{"compound": "hydrogenated amorphous carbon with 36 atomic percent hydrogen (simulated as C96H54)", "system": "one Ne atom, lowest-energy interstitial site of one cell, centre 2.61 Å from the nearest pristine host atom, shortest contact with the host Ne···H 2.61 Å", "method": "rev-vdW-DF2 on r2SCAN+rVV10 geometries", "remark": "not checked against measurements; the glass is a bond-switching model", "solution energy (from the free gas, negative if bound) [eV]": -0.12}
{"compound": "an extra Ge atom in organosilicate glass (SiCOH) with two methyl groups to three Si", "system": "charge +1, Fermi level at mid-gap, mean over cells' lowest sites", "method": "r2SCAN+rVV10 on r2SCAN geometries", "remark": "not checked against measurements; the glass is a bond-switching model", "solution energy (against bulk Ge) [eV]": 3.16, "solution energy (against a free Ge atom) [eV]": -0.90}
{"compound": "HfN", "space_group": "Fm-3m", "system": "Si on Hf's site, rich limits set by the pure elements or spontaneous vacancies, ignoring other compounds", "method": "r2SCAN", "remark": "not checked against measurements", "solution energy (Hf-rich, Si from bulk Si) [eV]": 4.62, "solution energy (N-rich, Si from bulk Si) [eV]": 3.73}
{"compound": "amorphous SiOCN containing 11 atomic percent hydrogen (modeled as Si40O40N18C10H14)", "system": "one CO2 molecule, lowest-energy interstitial site of one cell, centre 3.1 Å from the nearest pristine host atom, shortest contact with the host O···H 2.70 Å", "method": "rev-vdW-DF2 on r2SCAN+rVV10 geometries", "remark": "not checked against measurements; the glass is a bond-switching model; for the intact gas, which may also react with the glass", "solution energy (from the free gas, negative if bound) [eV]": -0.57}
{"compound": "a-SiOC (9 at.% C, H-free, Si42C10O64 supercell)", "system": "one HCl molecule, lowest-energy interstitial site of one cell, centre 3.29 Å from the nearest pristine host atom, shortest contact with the host H···O 2.17 Å", "method": "PBE0-D3(BJ) on r2SCAN+rVV10 geometries", "remark": "not checked against measurements; the glass is a bond-switching model; for the intact gas, which may also react with the glass", "solution energy (from the free gas, negative if bound) [eV]": -0.48}
{"compound": "extra Ca atom in ordinary-density amorphous SiO2 built by bond switching", "system": "q = +2, midgap Fermi level, mean over the most stable site in each supercell", "method": "r2SCAN+rVV10 on r2SCAN geometries", "remark": "not checked against measurements; the glass is a bond-switching model", "solution energy (against bulk Ca) [eV]": -2.17, "solution energy (against a free Ca atom) [eV]": -4.41}
{"compound": "Ta (elemental tantalum)", "space_group": "Im-3m, #229", "system": "interstitial C, most favorable site, C 6-fold coordinated to Ta, μ_C referenced to CH4 consumed and H2 formed", "method": "PBEsol on rescaled r2SCAN geometries", "remark": "the same calculation in r2SCAN missed its lab check on heats of solution", "solution energy (without zero-point energy) [eV]": 0.39, "solution energy (with zero-point energy from r2SCAN) [eV]": -0.14}
{"compound": "TiSi2 (titanium disilicide)", "space_group": "Fddd, #70", "system": "one S atom captured by the Ti monovacancy, S coordination: 4 Ti + 6 Si, one Si shifted from Si site to Ti site, includes vacancy creation, S source: H2S (H2 evolved), reference for removed Ti: pure element", "method": "RPBE on rescaled r2SCAN geometries", "remark": "not checked against measurements", "solution energy (without zero-point energy) [eV]": 4.34, "solution energy (with zero-point energy from r2SCAN) [eV]": 4.25}
{"compound": "ZrN (zirconium(III) nitride)", "space_group": "Fm-3m, #225", "system": "Cu-on-Zr substitution, Δμi ≤ 0 and vacancy E_f ≥ 0 as the only bounds on the rich limits, no limits from other compounds", "method": "r2SCAN", "remark": "not checked against measurements", "solution energy (Zr-rich, Cu from bulk Cu) [eV]": 3.58, "solution energy (N-rich, Cu from bulk Cu) [eV]": 1.36}
{"compound": "added Ru atom in a-AlN", "system": "q = +1, midgap Fermi level, mean over the most stable site in each supercell", "method": "PBEsol on r2SCAN geometries", "remark": "not checked against measurements; a learned potential made the glass", "solution energy (against bulk Ru) [eV]": 3.19, "solution energy (against a free Ru atom) [eV]": -4.58}
{"compound": "TiAl3 (titanium trialuminide)", "space_group": "I4/mmm, #139", "system": "Si-on-Al substitution, most stable of the symmetry-inequivalent sites", "method": "RPBE on r2SCAN geometries", "remark": "not checked against measurements", "solution energy (against bulk Si and bulk Al) [eV]": -0.17}
{"compound": "added Mo atom in a-HfSiO4", "system": "q = +2, midgap Fermi level, mean over the most stable site in each supercell", "method": "DD-PBE0 on r2SCAN geometries", "remark": "not checked against measurements; a learned potential made the glass", "solution energy (against a free Mo atom) [eV]": -4.29}